According to PET-OMat-S (machine-learned potential), the neutral point defect V_Sn (7-fold site) in Rh3Sn7 (space group Im-3m) (40-atom cell, Sn-rich) has an E_form of 0.54 eV.
At the PBEsol level, the neutral point defect Zr_Zn in HfMoZnZr (space group P4mm) (32-atom cell, from the pure elements) shows an E_form of 1.24 eV.
According to PET-OMat-S (machine-learned potential), the neutral point defect V_Cr in Al6CrHf (space group P4/mmm) (32-atom cell, from the pure elements) has an E_form of 1.09 eV.
According to LDA, a neutral O vacancy (site 5 of 5) in Fe2B2O5 (space group P-1) (36-atom cell, from the pure elements) (remark: doubtful: it includes the strain energy of another functional's geometry) has an E_form of 6.34 eV.
According to PET-OMat-S (machine-learned potential), the neutral point defect Pd_Zr in Pd3Zr (space group Pm-3m) (32-atom cell, Pd-rich) has an E_form of -1.15 eV.
At the LDA level, the neutral point defect V_Sb (site 1 of 5) in Ga6PSb5 (space group P3m1) (36-atom cell, from the pure elements) (remark: doubtful: it includes the strain energy of another functional's geometry) shows an E_form of 2.98 eV.
According to HSE06, the neutral point defect V_Si (site 3 of 6) in C2Ge2Si3Sn (space group Pm) (32-atom cell, from the pure elements) (remark: doubtful: it includes the strain energy of another functional's geometry) has an E_form of 1.04 eV.
According to PBEsol, the neutral point defect Sn_Ge (site 1 of 5) in Ge11Sn (space group P31m) (36-atom cell, Ge-rich) (remark: doubtful) has an E_form of -0.33 eV.
At the PBEsol level, the neutral point defect V_As (site 1 of 4) in AlAs4Ga7P4 (space group R3m) (48-atom cell, from the pure elements) (remark: doubtful) shows an E_form of 3.08 eV.
At the r²SCAN level, a neutral Ge vacancy (site 3 of 5) in Ge3Si (space group C2) (24-atom cell, Ge-rich) shows an E_form of 2.42 eV.
At the r²SCAN level, a neutral Ga vacancy in Y5Ga2Sn (space group Fmmm) (32-atom cell, from the pure elements) shows an E_form of 2.66 eV.
At the PET-OMAD-S (machine-learned potential) level, the neutral point defect N_i in AgAuIn3PdY3 (space group P3) (27-atom cell, from the pure elements) shows an E_form of -0.12 eV.
At the AM05 level, the neutral point defect V_Ni in HfMgNi4 (space group F-43m) (24-atom cell, from the pure elements) (remark: doubtful: it includes the strain energy of another functional's geometry) shows an E_form of 2.16 eV.
According to r2SCAN+SOC, the neutral point defect V_Ge (site 3 of 6) in Ge7Si2Sn3 (space group C2) (36-atom cell, from the pure elements) (remark: doubtful: it includes the strain energy of another functional's geometry) has an E_form of 2.77 eV.
According to PET-OMat-S (machine-learned potential), the neutral point defect V_Zn (site 1 of 5) in CdS5TeZn5 (space group P3m1) (36-atom cell, from the pure elements) has an E_form of 3.26 eV.
According to HSE06, the neutral point defect O_i in Ca2GaIr2Si (space group P4mm) (24-atom cell, from the pure elements) (remark: doubtful: it includes the strain energy of another functional's geometry) has an E_form of -4.62 eV.